Relaxed structures from a DFT study of Pt on In's site in InAl7N8 (Cm)

They can include metastable forms and reference structures, such as a clean host or a free molecule. Learned potentials proposed many of the starting structures, and made any amorphous part.

A periodic cell (Al28In3N32Pt, charge +1), relaxed in r2SCAN:
64
Lattice="-5.0701 6.3149 5.4776 5.0701 6.3149 -5.4776 -5.1002 6.3149 -5.4806" pbc="T T T"
Al 0.001 11.077 -8.137
N -0.725 9.494 -7.448
Al -2.613 9.484 -7.308
Al -2.515 12.63 -7.286
Al -2.613 15.775 -7.308
N -0.592 12.63 -7.235
Al -0.044 6.314 -5.456
N 1.97 6.315 -5.468
Al -5.09 9.431 -5.458
In 0.002 9.443 -5.485
N 2.13 9.439 -5.456
N -3.163 9.47 -5.456
In -5.082 12.629 -5.467
N -2.973 12.63 -5.458
Al -5.09 15.829 -5.458
N -3.164 15.789 -5.456
Al -0.021 12.63 -5.407
N -0.724 7.758 -4.477
Al -2.619 7.896 -4.514
Al 2.55 7.878 -4.494
N -5.739 10.9 -4.478
Al -2.54 11.047 -4.527
N -0.658 11.136 -4.471
Al -2.54 14.213 -4.527
N -5.739 14.36 -4.478
N -5.697 7.897 -4.406
N -5.697 17.362 -4.406
Al 0.03 11.023 -2.751
N -3.171 4.719 -2.684
Al -0.036 4.764 -2.725
N 1.889 4.764 -2.714
Al -5.068 7.868 -2.659
N -3.171 7.911 -2.684
Al -0.036 7.865 -2.725
N 1.889 7.866 -2.714
Al -5.111 11.018 -2.729
N -3.188 11.034 -2.716
Al -5.111 14.241 -2.73
N -3.188 14.226 -2.716
N -0.675 12.63 -2.089
N -5.795 9.45 -1.97
N -0.71 6.315 -1.942
Al -7.635 12.63 -1.856
Al -2.627 12.63 -1.871
Al -2.492 3.148 -1.818
N -0.574 3.153 -1.817
Al -2.587 6.315 -1.805
Al -2.492 9.482 -1.818
N -0.574 9.477 -1.817
N -5.696 12.63 -1.819
Pt -0.18 12.63 -0.178
N -3.133 6.315 0.045
In -5.068 9.502 -0.008
N -2.94 9.506 0.021
N -8.26 12.63 -0.022
Al -2.516 4.721 0.948
Al -2.516 7.909 0.947
N -5.728 7.809 1.006
Al -7.689 11.049 0.964
Al -2.52 11.067 0.984
N -5.794 11.186 1
N -3.149 4.735 2.75
Al -5.04 7.922 2.726
N -3.149 7.894 2.75

A periodic cell (Al28In3N32Pt, charge +1, atomic moments summing to 1.6 μB), relaxed in r2SCAN with forces of up to 0.11 eV/Å left:
64
Lattice="-5.0701 6.3149 5.4776 5.0701 6.3149 -5.4776 -5.1002 6.3149 -5.4806" pbc="T T T"
Al -0.011 11.055 -8.177
N -0.727 9.486 -7.448
Al -2.613 9.483 -7.312
Al -2.515 12.63 -7.303
N -0.592 12.63 -7.278
Al -2.613 15.777 -7.312
N -3.117 6.315 -5.461
Al -0.039 6.315 -5.45
N 1.94 6.315 -5.453
Al -5.091 9.48 -5.471
N -3.157 9.487 -5.458
In -0.009 9.468 -5.484
N 2.112 9.457 -5.464
In -5.083 12.63 -5.486
N -2.971 12.63 -5.473
Al -5.091 15.78 -5.471
N -3.158 15.773 -5.458
Al -0.025 12.63 -5.423
N -0.71 7.771 -4.483
Al -2.59 7.923 -4.508
Al 2.537 7.891 -4.519
N -5.713 8 -4.467
N -5.747 10.927 -4.475
Al -2.54 11.06 -4.521
Al -2.54 14.199 -4.521
N -5.747 14.332 -4.475
N -5.713 17.259 -4.468
N -0.66 11.159 -4.449
N -3.181 4.714 -2.699
Al -0.029 4.762 -2.735
N 1.897 4.759 -2.726
Al -5.08 7.89 -2.699
N -3.181 7.916 -2.699
Al -0.029 7.867 -2.735
N 1.898 7.871 -2.726
Al -5.11 11.027 -2.728
N -3.186 11.041 -2.709
Al 0.009 11.038 -2.716
Al -5.11 14.233 -2.728
N -3.186 14.218 -2.709
N -0.715 6.315 -1.961
N -5.797 9.458 -1.971
N -0.689 12.629 -1.968
Al -7.62 12.63 -1.856
Al -2.498 3.151 -1.82
N -0.578 3.167 -1.822
Al -2.598 6.315 -1.819
Al -2.498 9.478 -1.82
N -0.578 9.462 -1.822
N -5.695 12.63 -1.812
Al -2.622 12.63 -1.832
N -3.143 6.315 0.032
In -5.079 9.476 -0.006
N -2.958 9.487 0.014
Pt -0.038 12.631 -0.034
Al -2.526 4.73 0.95
Al -2.526 7.9 0.95
N -5.73 7.785 1.028
Al -7.661 11.022 0.969
Al -2.534 11.053 0.958
N -5.78 11.174 0.995
N -3.161 4.744 2.762
Al -5.062 7.906 2.762
N -3.161 7.886 2.761

A periodic cell (Al28In3N32Pt, charge +3), relaxed in r2SCAN:
64
Lattice="-5.0701 6.3149 5.4776 5.0701 6.3149 -5.4776 -5.1002 6.3149 -5.4806" pbc="T T T"
Al 0.017 11.067 -8.13
N -0.721 9.504 -7.456
Al -2.604 9.491 -7.305
Al -2.52 12.631 -7.286
N -0.588 12.631 -7.266
Al -2.604 15.77 -7.305
Pt 5.002 6.316 -5.463
Al -5.057 9.523 -5.495
In -0.02 9.483 -5.475
In -5.086 12.631 -5.468
N -2.976 12.631 -5.46
Al -5.057 15.739 -5.495
N -3.173 6.316 -5.439
Al -0.057 6.316 -5.442
N 1.91 6.316 -5.438
N -3.147 9.491 -5.447
N 2.109 9.456 -5.448
N -3.147 15.771 -5.447
N -0.712 7.777 -4.479
N -5.706 7.92 -4.52
Al 2.463 7.886 -4.511
Al -2.576 7.953 -4.48
N -5.744 10.906 -4.459
Al -2.541 11.074 -4.502
Al -2.541 14.188 -4.502
N -5.744 14.355 -4.459
N -5.706 17.342 -4.52
N -0.659 11.178 -4.409
N -3.175 4.715 -2.687
Al -0.028 4.771 -2.726
N 1.902 4.761 -2.716
Al -5.053 7.879 -2.652
N -3.175 7.918 -2.687
Al -0.028 7.86 -2.726
N 1.902 7.871 -2.716
Al -5.101 11.023 -2.713
N -3.176 11.044 -2.689
Al 0.039 10.996 -2.712
Al -5.101 14.238 -2.713
N -3.177 14.217 -2.689
N -5.79 9.443 -1.979
N -0.709 6.316 -1.945
Al -7.605 12.631 -1.871
Al -2.496 3.151 -1.803
N -0.573 3.171 -1.81
Al -2.585 6.316 -1.801
Al -2.496 9.481 -1.802
N -0.573 9.461 -1.809
N -5.696 12.631 -1.803
Al -2.685 12.631 -1.802
N -0.667 12.631 -1.82
N -3.135 6.316 0.048
In -5.089 9.463 0.003
N -2.961 9.491 0.03
Al -5.08 6.316 0.076
Al -2.526 4.729 0.96
Al -2.526 7.903 0.96
Al -7.646 10.994 0.998
Al -2.607 11.062 0.966
N -5.783 11.169 0.999
N -5.73 7.769 1.068
N -3.153 4.744 2.78
N -3.153 7.888 2.78
Al -5.031 7.95 2.766

A periodic cell (Al28In3N32Pt, charge -1, atomic moments summing to 1.6 μB), relaxed in r2SCAN with forces of up to 0.12 eV/Å left:
64
Lattice="-5.0701 6.3149 5.4776 5.0701 6.3149 -5.4776 -5.1002 6.3149 -5.4806" pbc="T T T"
Al -0.034 11.073 -8.246
N -0.723 9.493 -7.456
Al -2.611 9.48 -7.314
Al -2.507 12.63 -7.298
N -0.586 12.63 -7.268
Al -2.611 15.78 -7.314
N 1.821 6.315 -5.452
Al -5.111 9.399 -5.451
N -3.149 9.482 -5.452
In -0.001 9.498 -5.49
N 2.107 9.462 -5.477
In -5.089 12.63 -5.48
N -2.974 12.63 -5.463
N -3.149 15.778 -5.452
Al -5.112 15.86 -5.451
Al -0.132 6.315 -5.448
Al -0.022 12.63 -5.417
Al 2.521 7.85 -4.547
N -5.799 7.947 -4.49
Al -2.535 7.904 -4.524
N -5.739 10.909 -4.489
Al -2.536 11.057 -4.509
Al -2.537 14.203 -4.509
N -5.739 14.35 -4.489
N -5.8 17.312 -4.49
N -0.648 7.824 -4.447
N -0.657 11.172 -4.43
Al -5.104 7.872 -2.769
N -3.181 4.716 -2.714
Al -0.006 4.745 -2.714
N 1.902 4.762 -2.707
N -3.181 7.914 -2.714
Al -0.006 7.885 -2.714
N 1.902 7.868 -2.707
Al -5.095 11.018 -2.741
N -3.188 11.028 -2.711
Al -0.016 11.098 -2.656
Al -5.095 14.241 -2.741
N -3.188 14.232 -2.711
N -0.714 6.315 -1.962
N -5.793 9.451 -1.979
Al -7.576 12.63 -1.862
N -5.648 12.63 -1.878
N -0.771 12.63 -1.895
Al -2.495 3.155 -1.826
N -0.575 3.157 -1.811
Al -2.603 6.315 -1.834
Al -2.495 9.475 -1.826
N -0.575 9.472 -1.811
Al -2.629 12.63 -1.784
N -3.134 6.315 0.029
In -5.071 9.446 -0.012
N -2.963 9.482 0.001
Pt -9.809 12.629 -0.013
N -7.753 12.63 -0.013
Al -2.52 4.716 0.946
Al -2.52 7.914 0.946
Al -2.549 11.095 0.931
N -5.727 7.772 1.048
Al -7.605 11.041 0.954
N -5.718 11.121 1.031
N -3.16 4.745 2.749
N -3.16 7.885 2.749
Al -5.086 7.846 2.822

A periodic cell (Al28In3N32Pt, charge -3), relaxed in r2SCAN with forces of up to 0.12 eV/Å left:
64
Lattice="-5.0701 6.3149 5.4776 5.0701 6.3149 -5.4776 -5.1002 6.3149 -5.4806" pbc="T T T"
Al -0.043 11.073 -8.24
N -0.728 9.504 -7.421
Al -2.607 9.494 -7.319
Al -2.498 12.64 -7.292
Al -2.606 15.785 -7.32
N -0.583 12.64 -7.25
N -3.138 9.499 -5.452
In 0.01 9.498 -5.468
N 2.113 9.452 -5.494
In -5.07 12.64 -5.484
N -2.956 12.64 -5.455
N -3.139 15.781 -5.452
N -2.73 6.325 -5.375
Al -0.18 6.325 -5.437
N 1.794 6.325 -5.441
Al -5.106 9.363 -5.45
Al -5.106 15.917 -5.45
Al -2.564 7.91 -4.509
Al 2.575 7.854 -4.547
N -5.729 10.924 -4.519
Al -2.521 11.065 -4.492
Al -2.521 14.215 -4.493
N -5.729 14.355 -4.519
N -0.665 7.836 -4.433
N -5.779 7.997 -4.439
N -0.638 11.168 -4.42
N -5.779 17.282 -4.438
Al -5.113 7.891 -2.763
N -3.189 4.722 -2.695
Al -0.009 4.75 -2.714
N 1.899 4.784 -2.7
N -3.189 7.928 -2.695
Al -0.009 7.899 -2.713
N 1.9 7.865 -2.7
Al -5.16 11.024 -2.747
N -3.26 11.018 -2.727
Al -5.16 14.255 -2.746
N -3.26 14.261 -2.728
Al 0.014 11.149 -2.581
N -0.989 12.64 -2.103
N -0.714 6.325 -1.961
N -5.797 9.46 -1.944
N -5.704 12.639 -1.863
Al -2.504 3.149 -1.835
N -0.588 3.178 -1.814
Al -2.606 6.325 -1.838
Al -2.504 9.5 -1.834
N -0.587 9.471 -1.814
Al -7.738 12.64 -1.797
Al -2.752 12.64 -1.806
N -3.129 6.324 0.019
In -5.06 9.466 0.01
N -2.958 9.512 -0.017
Al -5.092 6.325 0.083
Al -2.5 4.71 0.917
Al -2.5 7.939 0.917
Al -2.495 11.111 0.932
Al -7.634 11.056 0.968
N -5.735 11.128 1.044
N -5.707 7.797 1.057
N -3.114 4.704 2.685
N -3.114 7.946 2.685
Al -5.056 7.816 2.896
Pt -4.739 6.323 4.982

A periodic cell (Al28In3N32Pt, charge -2, atomic moments summing to 0.8 μB), relaxed in r2SCAN with forces of up to 0.12 eV/Å left:
64
Lattice="-5.0701 6.3149 5.4776 5.0701 6.3149 -5.4776 -5.1002 6.3149 -5.4806" pbc="T T T"
Al -0.016 11.096 -8.259
N -0.72 9.496 -7.463
Al -2.61 9.479 -7.318
Al -2.508 12.63 -7.294
N -0.593 12.63 -7.253
Al -2.61 15.78 -7.318
Al -0.18 6.315 -5.464
N 1.802 6.315 -5.463
Al -5.115 9.371 -5.45
N -3.152 9.482 -5.454
In -0.009 9.48 -5.498
N 2.1 9.451 -5.475
In -5.085 12.63 -5.475
N -2.972 12.63 -5.458
N -3.152 15.778 -5.454
Al -5.115 15.889 -5.45
Al -0.024 12.63 -5.416
Pt -4.641 6.315 -5.211
Al 2.506 7.84 -4.543
Al -2.579 7.871 -4.526
N -5.835 7.961 -4.462
N -5.738 10.902 -4.502
Al -2.528 11.051 -4.51
N -0.65 11.157 -4.452
Al -2.528 14.209 -4.51
N -5.738 14.357 -4.502
N -5.835 17.299 -4.462
N -0.669 7.821 -4.439
Al -5.086 7.849 -2.782
Al -5.088 11.012 -2.754
Al -5.088 14.247 -2.754
N -3.159 4.701 -2.678
Al -0.019 4.74 -2.712
N 1.887 4.767 -2.7
N -3.159 7.929 -2.678
Al -0.019 7.889 -2.712
N 1.887 7.863 -2.7
N -3.184 11.025 -2.717
Al -0.022 11.119 -2.662
N -3.184 14.234 -2.717
N -0.713 6.315 -1.954
N -5.79 9.449 -1.985
N -0.753 12.63 -1.959
Al -7.573 12.63 -1.914
N -5.64 12.63 -1.918
Al -2.487 3.141 -1.818
N -0.572 3.148 -1.81
Al -2.6 6.315 -1.824
Al -2.487 9.488 -1.818
N -0.572 9.482 -1.81
Al -2.58 12.63 -1.793
N -7.689 12.63 -0.102
N -3.132 6.315 0.035
In -5.079 9.464 -0.02
N -2.97 9.493 0.003
Al -2.52 4.705 0.938
Al -2.52 7.925 0.938
Al -2.564 11.105 0.935
N -5.72 7.787 1.026
Al -7.649 11.074 0.951
N -5.739 11.123 1.038
N -3.161 4.736 2.73
N -3.161 7.894 2.73
Al -5.092 7.826 2.815

A periodic cell (Al28In3N32Pt, atomic moments summing to 2.4 μB), relaxed in r2SCAN with forces of up to 0.12 eV/Å left:
64
Lattice="-5.0701 6.3149 5.4776 5.0701 6.3149 -5.4776 -5.1002 6.3149 -5.4806" pbc="T T T"
Al -0.026 11.058 -8.205
N -0.731 9.486 -7.45
Al -2.618 9.479 -7.311
Al -2.515 12.63 -7.301
N -0.594 12.63 -7.276
Al -2.618 15.78 -7.311
N -2.93 6.315 -5.466
N 1.877 6.315 -5.453
Al -5.106 9.448 -5.459
N -3.16 9.48 -5.453
In -0.006 9.477 -5.487
N 2.108 9.461 -5.47
In -5.089 12.63 -5.484
N -2.976 12.63 -5.468
Al -5.106 15.811 -5.459
N -3.16 15.78 -5.453
Al -0.065 6.315 -5.446
Al -0.029 12.63 -5.424
N -0.68 7.791 -4.467
Al -2.562 7.903 -4.52
Al 2.529 7.871 -4.532
N -5.76 7.988 -4.47
N -5.749 10.923 -4.478
Al -2.544 11.056 -4.516
Al -2.544 14.204 -4.516
N -5.749 14.336 -4.478
N -5.76 17.271 -4.47
N -0.663 11.162 -4.447
N -3.186 4.717 -2.709
Al -0.021 4.755 -2.727
N 1.896 4.76 -2.716
Al -5.096 7.886 -2.728
N -3.186 7.913 -2.709
Al -0.021 7.874 -2.727
N 1.896 7.87 -2.716
Al -5.107 11.025 -2.731
N -3.192 11.033 -2.71
Al -0.009 11.063 -2.698
Al -5.107 14.234 -2.731
N -3.192 14.226 -2.71
N -0.719 6.315 -1.961
N -5.801 9.458 -1.972
N -0.744 12.63 -1.964
Al -2.502 3.156 -1.824
N -0.581 3.163 -1.818
Al -2.605 6.315 -1.826
Al -2.502 9.474 -1.824
N -0.581 9.466 -1.818
Al -7.599 12.63 -1.836
N -5.674 12.63 -1.833
Al -2.631 12.63 -1.812
Pt -10.093 12.63 -0.05
N -3.145 6.315 0.031
In -5.076 9.467 -0.01
N -2.963 9.483 0.008
Al -2.541 11.073 0.946
Al -2.529 4.726 0.951
N -5.733 7.783 1.03
Al -2.529 7.904 0.951
Al -7.632 11.042 0.958
N -5.75 11.154 1.011
N -3.167 4.749 2.761
Al -5.079 7.881 2.78
N -3.167 7.881 2.761

A periodic cell (Al28In3N32Pt, charge +2, atomic moments summing to 0.8 μB), relaxed in r2SCAN:
64
Lattice="-5.0701 6.3149 5.4776 5.0701 6.3149 -5.4776 -5.1002 6.3149 -5.4806" pbc="T T T"
Al 0.007 11.07 -8.146
N -0.724 9.499 -7.459
Al -2.61 9.487 -7.314
Al -2.519 12.63 -7.294
N -0.592 12.63 -7.263
Al -2.61 15.773 -7.314
N -3.173 6.315 -5.475
Al -0.049 6.315 -5.455
N 1.942 6.315 -5.459
N 2.119 9.448 -5.46
Al -5.075 9.482 -5.483
N -3.157 9.481 -5.458
In -0.009 9.465 -5.488
In -5.085 12.63 -5.476
N -2.976 12.63 -5.467
Al -5.075 15.777 -5.483
N -3.156 15.779 -5.458
Al -0.017 12.63 -5.418
N -0.716 7.769 -4.485
N -5.705 7.916 -4.465
Al -2.594 7.925 -4.503
Al 2.504 7.883 -4.51
N -5.743 10.905 -4.474
Al -2.541 11.06 -4.522
Al -2.542 14.199 -4.522
N -5.743 14.354 -4.474
N -5.705 17.343 -4.465
N -0.66 11.159 -4.45
N -3.174 4.715 -2.694
Al -0.032 4.766 -2.733
N 1.894 4.761 -2.722
Al -5.063 7.874 -2.668
N -3.174 7.915 -2.694
Al -0.032 7.863 -2.733
N 1.894 7.869 -2.722
Al -5.107 11.021 -2.726
N -3.183 11.04 -2.709
Al 0.03 11.014 -2.74
Al -5.107 14.238 -2.727
N -3.183 14.219 -2.709
N -0.711 6.315 -1.952
N -5.794 9.446 -1.982
N -0.67 12.63 -1.961
Al -7.62 12.63 -1.87
Al -2.495 3.148 -1.818
N -0.574 3.158 -1.82
Al -2.588 6.315 -1.811
Al -2.495 9.482 -1.818
N -0.574 9.472 -1.82
N -5.698 12.63 -1.816
Al -2.648 12.63 -1.842
Pt -0.109 12.63 -0.064
N -3.135 6.315 0.037
In -5.079 9.48 -0.011
N -2.951 9.496 0.018
Al -2.523 4.726 0.947
Al -2.523 7.904 0.947
N -5.73 7.786 1.028
Al -7.664 11.02 0.974
Al -2.566 11.062 0.968
N -5.786 11.176 0.992
Al -5.04 7.93 2.737
N -3.153 4.74 2.758
N -3.153 7.89 2.758

A periodic cell (Al28In3N32Pt, charge -2, atomic moments summing to 0.8 μB), relaxed in r2SCAN with forces of up to 0.11 eV/Å left:
64
Lattice="-5.0701 6.3149 5.4776 5.0701 6.3149 -5.4776 -5.1002 6.3149 -5.4806" pbc="T T T"
Al -0.053 11.09 -8.256
N -0.736 9.507 -7.451
Al -2.624 9.489 -7.311
Al -2.511 12.639 -7.301
N -0.592 12.645 -7.264
Al -2.607 15.781 -7.325
N 1.802 6.332 -5.451
N -2.685 6.38 -5.464
N -3.154 9.505 -5.452
In 0.005 9.512 -5.487
N 2.109 9.47 -5.494
N -2.971 12.635 -5.464
In -5.087 12.663 -5.488
N -3.129 15.759 -5.459
Al -5.097 15.922 -5.474
Al -0.16 6.336 -5.447
Al -5.123 9.408 -5.435
Al -0.026 12.634 -5.41
Al 2.575 7.864 -4.553
Al -2.55 7.938 -4.511
N -5.772 8.006 -4.466
N -5.735 10.949 -4.505
Al -2.531 11.068 -4.501
Al -2.536 14.205 -4.509
N -5.744 14.38 -4.505
N -5.853 17.293 -4.471
N -0.658 7.847 -4.446
N -0.649 11.176 -4.417
Al -5.115 7.897 -2.782
Al -5.121 14.258 -2.752
N -3.197 4.726 -2.719
Al -0.025 4.754 -2.716
N 1.882 4.772 -2.704
N -3.189 7.927 -2.707
Al -0.011 7.896 -2.723
N 1.898 7.869 -2.712
Al -5.12 11.033 -2.748
N -3.216 11.033 -2.714
N -3.213 14.244 -2.72
Al 0.002 11.116 -2.604
N -0.723 6.326 -1.966
N -5.795 9.472 -1.964
N -5.671 12.647 -1.88
N -0.84 12.636 -1.948
Al -2.505 3.163 -1.838
N -0.585 3.168 -1.813
Al -2.614 6.327 -1.841
Al -2.511 9.485 -1.823
N -0.596 9.465 -1.821
Al -7.623 12.624 -1.844
Al -2.666 12.637 -1.79
Pt -9.782 12.395 -0.179
N -3.139 6.328 0.021
In -5.099 9.463 -0.001
N -2.994 9.494 -0.002
Al -2.51 4.724 0.924
Al -2.525 7.932 0.94
Al -7.651 11.069 0.928
Al -2.577 11.104 0.928
N -5.747 11.14 1.033
N -5.729 7.778 1.052
N -3.136 4.732 2.711
N -3.171 7.896 2.744
Al -5.103 7.844 2.836

A periodic cell (Al28In3N32Pt, charge -2, atomic moments summing to 0.8 μB), relaxed in r2SCAN with forces of up to 0.12 eV/Å left:
64
Lattice="-5.0701 6.3149 5.4776 5.0701 6.3149 -5.4776 -5.1002 6.3149 -5.4806" pbc="T T T"
Al -0.057 11.06 -8.249
N -0.741 9.484 -7.443
Al -2.623 9.487 -7.324
Al -2.515 12.628 -7.299
N -0.6 12.627 -7.26
Al -2.634 15.779 -7.304
N 1.825 6.308 -5.454
N 2.113 9.441 -5.471
N -3.153 9.492 -5.46
In 0.002 9.458 -5.5
In -5.09 12.611 -5.484
N -2.976 12.633 -5.461
N -2.904 6.335 -5.391
Al -0.122 6.317 -5.444
Al -0.041 12.631 -5.412
N -3.171 15.78 -5.449
Al -5.134 15.865 -5.439
N -0.686 7.804 -4.45
Al 2.571 7.84 -4.544
Al -2.582 7.902 -4.512
N -5.757 10.898 -4.505
Al -2.546 11.052 -4.513
N -0.661 11.135 -4.474
Al -2.54 14.209 -4.501
N -5.75 14.322 -4.509
N -5.769 17.27 -4.462
N -5.739 7.969 -4.431
N -3.208 4.715 -2.692
Al -0.033 4.758 -2.735
N 1.883 4.773 -2.717
Al -5.105 7.878 -2.728
N -3.193 7.915 -2.691
Al -0.023 7.878 -2.723
N 1.893 7.864 -2.714
Al -5.161 11.01 -2.744
N -3.258 11.007 -2.728
Al -0.035 11.06 -2.694
Al -5.157 14.233 -2.746
N -3.247 14.237 -2.715
N -0.928 12.58 -2.167
N -0.727 6.318 -1.961
N -5.824 9.45 -1.956
Al -2.519 3.153 -1.83
N -0.612 3.192 -1.837
Al -2.617 6.31 -1.829
Al -2.519 9.48 -1.828
N -0.599 9.455 -1.82
N -5.719 12.624 -1.843
Al -2.712 12.613 -1.824
Al -7.707 12.656 -1.782
Al -0.006 3.048 0.002
N -3.151 6.309 0.027
In -5.083 9.477 0.004
N -2.975 9.492 -0.008
Al -2.529 4.713 0.945
Al -2.525 7.914 0.929
Al -2.49 11.083 0.931
N -5.726 7.797 1.035
Al -7.679 11.064 0.965
N -5.779 11.153 1.016
N -3.176 4.735 2.746
N -3.143 7.916 2.708
Al -5.08 7.842 2.858
Pt -4.947 6.519 5.036

A periodic cell (Al28In3N32Pt, charge -3), relaxed in r2SCAN with forces of up to 0.16 eV/Å left:
64
Lattice="-5.0701 6.3149 5.4776 5.0701 6.3149 -5.4776 -5.1002 6.3149 -5.4806" pbc="T T T"
Al -0.034 11.071 -8.264
N -0.714 9.488 -7.448
Al -2.595 9.487 -7.321
Al -2.498 12.634 -7.294
N -0.582 12.626 -7.251
Al -2.606 15.777 -7.31
Pt -4.647 6.594 -5.657
Al -5.079 9.312 -5.462
N -3.11 9.525 -5.458
In -0.029 9.481 -5.476
N 2.077 9.456 -5.486
In -5.07 12.607 -5.479
N -2.955 12.637 -5.456
Al -0.24 6.305 -5.449
N 1.781 6.312 -5.448
N -3.14 15.759 -5.448
Al -5.107 15.884 -5.438
Al -2.636 7.849 -4.557
Al 2.501 7.848 -4.543
N -5.727 10.889 -4.513
Al -2.513 11.064 -4.498
Al -2.511 14.201 -4.492
N -5.72 14.332 -4.515
N -5.765 17.278 -4.467
N -0.69 7.826 -4.427
N -5.872 8.015 -4.415
N -0.637 11.168 -4.426
Al -5.108 7.866 -2.777
Al -5.12 11.012 -2.752
Al -5.117 14.237 -2.752
N -3.179 4.713 -2.701
Al 0.005 4.739 -2.707
N 1.913 4.775 -2.705
N -3.181 7.918 -2.69
Al -0.025 7.89 -2.712
N 1.88 7.863 -2.69
N -3.214 11.021 -2.719
N -3.212 14.241 -2.715
Al -0.011 11.125 -2.62
N -0.711 6.311 -1.957
N -0.857 12.619 -1.994
N -5.79 9.452 -1.95
N -5.672 12.627 -1.909
Al -2.501 3.15 -1.82
N -0.589 3.173 -1.812
Al -2.602 6.314 -1.835
Al -2.491 9.483 -1.835
N -0.575 9.475 -1.806
Al -7.669 12.627 -1.828
Al -2.661 12.63 -1.784
N -3.122 6.311 0.027
In -5.043 9.441 0.003
N -2.942 9.494 -0.012
N -7.634 12.546 0.008
Al -5.082 6.317 0.078
Al -2.506 4.695 0.935
Al -2.494 7.922 0.926
Al -2.488 11.109 0.923
Al -7.607 11.011 0.969
N -5.701 7.778 1.067
N -5.709 11.089 1.057
N -3.152 4.72 2.723
N -3.122 7.916 2.701
Al -5.054 7.82 2.904

A periodic cell (Al28In3N32Pt, charge -1, atomic moments summing to 1.6 μB), relaxed in r2SCAN with forces of up to 0.11 eV/Å left:
64
Lattice="-5.0701 6.3149 5.4776 5.0701 6.3149 -5.4776 -5.1002 6.3149 -5.4806" pbc="T T T"
Al -0.018 11.067 -8.199
N -0.732 9.49 -7.443
Al -2.616 9.481 -7.302
Al -2.504 12.63 -7.289
N -0.586 12.63 -7.256
Al -2.616 15.778 -7.302
In 0.011 9.45 -5.49
N 2.127 9.448 -5.46
In -5.08 12.63 -5.471
N -2.966 12.63 -5.454
N -2.956 6.315 -5.41
Al -0.082 6.315 -5.436
N 1.862 6.315 -5.449
Al -5.103 9.402 -5.446
N -3.157 9.477 -5.447
Al -0.027 12.63 -5.415
N -3.157 15.783 -5.447
Al -5.103 15.858 -5.446
N -0.689 7.789 -4.453
Al -2.584 7.886 -4.506
Al 2.578 7.854 -4.528
N -5.743 10.914 -4.485
Al -2.533 11.047 -4.51
N -0.649 11.135 -4.474
Al -2.534 14.213 -4.51
N -5.743 14.346 -4.485
N -5.722 7.953 -4.44
N -5.722 17.306 -4.44
N -3.178 4.716 -2.68
Al -0.015 4.756 -2.721
N 1.903 4.765 -2.71
Al -5.088 7.877 -2.722
N -3.178 7.914 -2.681
Al -0.015 7.874 -2.721
N 1.903 7.865 -2.71
Al -5.126 11.021 -2.731
N -3.215 11.02 -2.711
Al -0.009 11.06 -2.707
Al -5.126 14.239 -2.731
N -3.215 14.239 -2.711
N -0.838 12.63 -2.163
N -5.802 9.455 -1.965
N -0.708 6.315 -1.949
Al -2.498 3.153 -1.816
N -0.581 3.167 -1.818
Al -2.596 6.315 -1.813
Al -2.498 9.477 -1.816
N -0.581 9.463 -1.818
Al -7.655 12.63 -1.782
N -5.695 12.63 -1.827
Al -2.661 12.63 -1.826
Pt -0.004 12.63 -0.311
N -3.137 6.315 0.042
In -5.059 9.494 -0.013
N -2.943 9.496 0.017
Al -2.519 4.721 0.957
N -5.72 7.81 1.004
Al -2.519 7.909 0.957
Al -7.654 11.059 0.972
Al -2.492 11.09 0.95
N -5.759 11.156 1.024
N -3.161 4.74 2.757
Al -5.079 7.885 2.77
N -3.161 7.89 2.757

A periodic cell (Al28In3N32Pt, charge -3), relaxed in r2SCAN with forces of up to 0.19 eV/Å left:
64
Lattice="-5.0701 6.3149 5.4776 5.0701 6.3149 -5.4776 -5.1002 6.3149 -5.4806" pbc="T T T"
Al -0.012 11.104 -8.28
N -0.713 9.494 -7.459
Al -2.601 9.484 -7.32
Al -2.507 12.63 -7.294
Al -2.601 15.776 -7.32
N -0.594 12.63 -7.247
Al -0.253 6.315 -5.461
N 1.775 6.315 -5.459
N -3.137 9.505 -5.462
In -0.023 9.476 -5.489
N 2.084 9.451 -5.479
In -5.076 12.63 -5.475
N -2.964 12.63 -5.456
N -3.136 15.754 -5.462
Al -5.1 9.345 -5.446
Al -0.017 12.63 -5.412
Al -5.1 15.915 -5.446
Pt -4.592 6.313 -5.186
Al -2.63 7.849 -4.559
Al 2.504 7.841 -4.544
N -5.731 10.905 -4.513
Al -2.518 11.053 -4.508
Al -2.518 14.207 -4.508
N -5.731 14.354 -4.513
N -0.686 7.833 -4.421
N -5.863 8.013 -4.443
N -0.642 11.164 -4.44
N -5.864 17.246 -4.442
Al -5.083 7.84 -2.802
Al -5.084 11.008 -2.764
Al -5.084 14.251 -2.764
N -3.156 4.696 -2.67
Al -0.027 4.736 -2.707
N 1.88 4.768 -2.695
N -3.156 7.934 -2.67
Al -0.026 7.893 -2.707
N 1.88 7.861 -2.696
N -3.18 11.026 -2.717
N -3.18 14.234 -2.717
Al -0.016 11.124 -2.641
N -5.783 9.45 -1.981
N -0.713 6.315 -1.95
Al -7.565 12.63 -1.929
N -5.626 12.63 -1.948
N -0.76 12.63 -1.947
Al -2.487 3.142 -1.817
N -0.573 3.145 -1.805
Al -2.601 6.315 -1.83
Al -2.487 9.488 -1.817
N -0.573 9.485 -1.805
Al -2.587 12.63 -1.781
N -7.59 12.63 -0.137
N -3.127 6.315 0.034
In -5.094 9.468 -0.012
N -2.986 9.493 -0.002
Al -2.513 4.697 0.93
Al -2.513 7.933 0.93
Al -7.7 11.096 0.919
Al -2.566 11.104 0.933
N -5.712 7.781 1.037
N -5.756 11.112 1.056
N -3.155 4.731 2.721
N -3.156 7.899 2.721
Al -5.086 7.821 2.837
